Computed values

Crystal	System	Method	Remark	O 1s XPS binding energy shift (initial-state approximation) referenced to the mean of all O sites in the defect-free film [eV]	Initial-state O 1s core-level binding energy shift relative to the same atom in the defect-free structure [eV]
amorphous In-Ga-Zn oxide (In:Ga:Zn = 10:1:1)	O atom (bonded to 4 In; 2.76 Å from the defect) at an O vacancy holding one H (charge +1; as H on metal; the missing O was bonded to 2 In, 1 Ga and 1 Zn; nearest metals In at 2.1 Å, Zn at 2.2 Å, In at 2.2 Å, Ga at 2.4 Å and In at 3.6 Å)	r2SCAN	not checked against measurements; a learned potential made the glass; without the cell's charged background, about 0.2 eV higher per unit of positive charge; with the core hole its sign may differ	0.60	0.13
a-InZnO (In:Zn = 1:3)	O atom (bonded to 1 In and 3 Zn; 2.73 Å from the defect) at interstitial H (charge -1; as H on metal; nearest metals Zn at 1.7 Å, Zn at 1.7 Å, Zn at 2.9 Å, In at 2.9 Å and Zn at 3.1 Å)	r2SCAN	not checked against measurements; a learned potential made the glass; usually not the lowest form at this charge; without the cell's charged background, about 0.2 eV higher per unit of positive charge; with the core hole its sign may differ	0.18	-0.03
amorphous indium gallium zinc oxide with an atomic ratio of In:Ga:Zn = 3:1:2	O atom (bonded to 2 In and 1 Ga; 2.60 Å from the defect) at interstitial H (charge -1; as H on metal; nearest metals Zn at 1.7 Å, Ga at 1.8 Å, In at 2.6 Å, Ga at 3.2 Å and Zn at 3.2 Å)	r2SCAN	not checked against measurements; a learned potential made the glass; usually not the lowest form at this charge; without the cell's charged background, about 0.2 eV higher per unit of positive charge; with the core hole its sign may differ	-0.14	-0.26
amorphous indium gallium zinc oxide with an atomic ratio of In:Ga:Zn = 1:4:1	O atom (bonded to 1 In and 2 Ga; 2.86 Å from the defect) at an O vacancy holding two H (charge +2; as one H on metal and a hydroxyl; the missing O was bonded to 1 In and 2 Ga; nearest metals Ga at 1.6 Å, Ga at 2.0 Å, In at 2.6 Å, Ga at 3.2 Å and Ga at 3.3 Å)	r2SCAN	not checked against measurements; a learned potential made the glass; without the cell's charged background, about 0.2 eV higher per unit of positive charge; with the core hole its sign may differ	-0.23	0.05
In2O3 in the amorphous phase	O atom (bonded to 3 In; 3.76 Å from the defect) at interstitial H (charge -1; as a hydroxyl; nearest metals In at 2.2 Å, In at 2.4 Å, In at 2.5 Å, In at 3.0 Å and In at 3.4 Å)	r2SCAN	not checked against measurements; a learned potential made the glass; it may ionize in a larger cell; metals trap two of the electrons, and in HSE06 such forms are almost never as stable as charge +1; without the cell's charged background, about 0.2 eV higher per unit of positive charge; with the core hole its sign may differ	-0.05	-0.19
amorphous InGaZnO4	O atom (bonded to 2 In, 1 Ga and 1 Zn; 2.94 Å from the defect) at an O vacancy holding two H (charge +2; as one H on metal and a hydroxyl; the missing O was bonded to 1 In and 2 Ga; nearest metals Ga at 1.9 Å, Ga at 2.1 Å, In at 2.3 Å, Zn at 2.9 Å and Zn at 3.1 Å)	r2SCAN	not checked against measurements; a learned potential made the glass; includes a lasting rearrangement of the glass; without the cell's charged background, about 0.2 eV higher per unit of positive charge; with the core hole its sign may differ	0.04	0.08
amorphous In-Ga-Zn oxide (In:Ga:Zn = 5:1:3)	O atom (bonded to 2 In and 1 Zn; 3.12 Å from the defect) at interstitial H (charge +1; as a hydroxyl; nearest metals Zn at 2.4 Å, In at 2.7 Å, In at 2.9 Å, In at 2.9 Å and In at 2.9 Å)	r2SCAN	not checked against measurements; a learned potential made the glass; includes a lasting rearrangement of the glass; without the cell's charged background, about 0.2 eV higher per unit of positive charge; with the core hole its sign may differ	-0.66	-0.10
amorphous indium gallium zinc oxide with an atomic ratio of In:Ga:Zn = 2:1:3	O atom (bonded to 1 In, 1 Ga and 2 Zn; 3.49 Å from the defect) at an O vacancy holding two H (charge 0; as two H on metals; the missing O was bonded to 1 In, 1 Ga and 2 Zn; nearest metals Ga at 1.9 Å, Zn at 2.1 Å, Zn at 2.1 Å, In at 2.4 Å and Zn at 3.3 Å)	r2SCAN	not checked against measurements; a learned potential made the glass; with the core hole its sign may differ	0.25	0.04